WMo3Si4Ge4 (Immm, orthorhombic) by PET-OMat-S (machine-learned potential) → isotropic aggregate VS 4.089 km/s, ΘD (elastic) 551.0 K
Ba2Cu2CoO2SeS (Cmmm) by PET-OMat-S (machine-learned potential) (remark: doubtful: it relaxed to a cell whose proportions differ from the given one's by over 8%) → isotropic aggregate VS 2.446 km/s, ΘD (elastic) 307.8 K
Mg2Hg4MnZnTe8 (I-42m) by MACE-MPA-0 (machine-learned potential) → isotropic aggregate VS 1.548 km/s, ΘD (elastic) 158.0 K
Sc3MnNi6Cu6 (R3) by PET-OMat-S (machine-learned potential) → isotropic aggregate VS 1.894 km/s, ΘD (elastic) 269.3 K
Mo4WNb2Ta (P2/m, monoclinic) by PET-OMat-S (machine-learned potential) → isotropic aggregate VS 2.594 km/s, ΘD (elastic) 339.8 K
CdAlAg10 (C2/m, monoclinic) by MACE-MPA-0 (machine-learned potential) → isotropic aggregate VS 1.549 km/s, ΘD (elastic) 198.5 K
Ni2Co4Fe6Mn3 (P-1, triclinic) by MEAM (force field) → isotropic aggregate VS 2.645 km/s, ΘD (elastic) 391.1 K
Bi2MgSr2 (Cmc2_1, orthorhombic) by PBEsol → isotropic aggregate VS 1.696 km/s, ΘD (elastic) 172.1 K
NiCoMo4W4 (P1, triclinic) by EAM (force field) → isotropic aggregate VS 2.813 km/s, ΘD (elastic) 377.7 K
TiZrCu6Li2Te8 (F-43m, cubic) by PET-MAD-S 1.6 (machine-learned potential) → isotropic aggregate VS 1.526 km/s, ΘD (elastic) 173.1 K
Sn3Pd2Ni6Sb (Pmm2, orthorhombic) by PBEsol → isotropic aggregate VS 2.251 km/s, ΘD (elastic) 300.4 K
HgSiO3 (R-3c, rhombohedral) by PBEsol → isotropic aggregate VS 3.382 km/s, ΘD (elastic) 529.2 K
Zr3TiNb2Sb2 (I4mm) by PET-OMat-S (machine-learned potential) → isotropic aggregate VS 2.464 km/s, ΘD (elastic) 300.1 K
Ta2Pd (Fmmm) by PBEsol → isotropic aggregate VS 2.062 km/s, ΘD (elastic) 271.9 K
Mg3La2YAg3 (Amm2) by PET-OMat-S (machine-learned potential) → isotropic aggregate VS 1.545 km/s, ΘD (elastic) 176.2 K
Si6CSn2Ge3 (C2, monoclinic) by SevenNet-0 (machine-learned potential) → isotropic aggregate VS 2.421 km/s, ΘD (elastic) 294.3 K
Ag3Rb2CsAsP (R3m, rhombohedral) by PBEsol → isotropic aggregate VS 1.473 km/s, ΘD (elastic) 159.5 K
AuAgPt8 (P2/m, monoclinic) by PET-OMat-S (machine-learned potential) → isotropic aggregate VS 1.523 km/s, ΘD (elastic) 203.9 K
Al4Co4NbTaTi2 (Cm, monoclinic) by PET-OMat-S (machine-learned potential) → isotropic aggregate VS 3.154 km/s, ΘD (elastic) 434.2 K
CdHg2Se3 (Cmc21) by PET-OMAD-S+D3(BJ) (machine-learned potential) → isotropic aggregate VS 1.226 km/s, ΘD (elastic) 136.7 K
GaAlSr2Ba4O2 (I4/mmm, tetragonal) by HSE06 → isotropic aggregate VS 2.207 km/s, ΘD (elastic) 232.1 K
Sn4AgAuNiCo (Cm, monoclinic) by r2SCAN → isotropic aggregate VS 2.055 km/s, ΘD (elastic) 254.7 K
Ti5Fe4Rh (P4/mmm) by r2SCAN (remark: doubtful) → isotropic aggregate VS 3.187 km/s, ΘD (elastic) 434.3 K
Mg4Ag5AuInHg (P2/m) by PET-MAD-S 1.6 (machine-learned potential) → isotropic aggregate VS 1.535 km/s, ΘD (elastic) 195.4 K